DFT results

Nb2Ge (space group P-62m) was studied in DFT-r2SCAN (remark: the magnetic order is undecided), where its maximum on-site magnetic moment equals 0.06 Bohr magnetons, its magnetization equals 0.02 T, its unsigned degree of spin polarisation at EF equals 3 % and its lowest energy among non-FM spin configurations, referenced to FM equals 0.0 meV per magnetic atom.
Y3Cu3O8 (space group P21) was studied in r²SCAN+U, where its maximum on-site magnetic moment equals 0.62 Bohr magnetons, its magnetization equals 0.00 T and its lowest energy among non-FM spin configurations, referenced to FM equals -47 meV per magnetic atom.